TiMoSi₂ (space group C2/m, no. 12), keeping the TiNbSi₂ lattice; DFT-r2SCAN; mean distance to the nearest neighbour: 2.595 Å; mean distance from the Mo site to its 12 nearest neighbours: 2.804 Å
HfZrTiN₃ (space group P6̄m2, no. 187); r2SCAN+SOC; formation energy: -1.82 eV/atom